Computed values

r²SCAN predicts that Bi2CoO6 [#150] has a formation energy of -1.08 eV per atom. r²SCAN predicts that VO2(M1) [P21/c] has a formation energy of -2.62 eV per atom. When it is measured, the formation enthalpy is -716.1 kJ/mol (298 K). HSE06 gives La2(CN2)3 [R-3c] a formation energy of -0.80 eV per atom. When La2(CN2)3 (phase not stated) is measured, the formation enthalpy is -229 kcal/mol (298 K). r2SCAN+rVV10 gives Sb3Te2 [#166] a formation energy of -0.05 eV per atom. r²SCAN predicts that B1 vanadium carbide has a formation energy of -0.53 eV per atom. Experimentally, it has a formation enthalpy of -101 kJ/mol (298 K). r²SCAN gives ZnMo2O7 [#4] a formation energy of -1.97 eV per atom. r2SCAN+rVV10 gives HoBr2F [#194] a formation energy of -2.96 eV per atom. r²SCAN predicts that YCu2 [#74] has a formation energy of -0.25 eV per atom. r2SCAN+rVV10 gives Mg2GeSiAs4 [#82] a formation energy of -0.38 eV per atom. r²SCAN gives MnPt2Se6 [#12] a formation energy of -0.43 eV per atom. r²SCAN predicts that BaPtIn3 [I4mm] has a formation energy of -0.69 eV per atom. r2SCAN+rVV10 predicts that Rb2Zn5As4 [#63] has a formation energy of -0.44 eV per atom. r²SCAN predicts that MnNi2In4 [#123] has a formation energy of -0.14 eV per atom. r²SCAN gives YScO2 [#166] a formation energy of -3.16 eV per atom. r²SCAN predicts that Ba3Pd4Sb4 [C2/m] has a formation energy of -0.96 eV per atom. r²SCAN gives BeSnP2 [#122] a formation energy of -0.30 eV per atom. r2SCANh predicts that SrTi2Nb2O6 [P4/mmm] has a formation energy of -2.88 eV per atom. HSE06+D3 predicts that Bi4CdTe7 [#164] has a formation energy of -0.29 eV per atom. r²SCAN gives Sc3SbSe2 [#164] a formation energy of -1.56 eV per atom. r2SCAN+U predicts that CrNbO4 [C2/m] has a formation energy of -2.75 eV per atom. r²SCAN gives Zr2Nb2C3 [#12] a formation energy of -0.84 eV per atom. r²SCAN gives Nb10C7 [#12] a formation energy of -0.61 eV per atom. r2SCAN+rVV10 gives Ag5Cl7 [#2] a formation energy of -0.65 eV per atom. r²SCAN gives Ag2PSe4 [#121] a formation energy of -0.09 eV per atom.